Calculated properties

Formula & Space group & Functional & Result \\
\hline
Si2N3H & No. 176 & r2SCAN+rVV10 & density 2.23 g/cm3; signed distance to the hull of all other phases (positive above) 68 meV atom⁻¹; atomization energy per atom 5.46 eV per atom \\
TmY3Se3S3 & I213 & DFT (r2SCAN) & shear modulus 26 GPa; elastic modulus (E) 69 GPa \\
CoCu7 & No. 225 & DFT (r2SCAN) & incompressibility 161 GPa \\
Ba2SiSb6 & No. 12 & DFT (r2SCAN) & magnetization M 0.0 μB per atom \\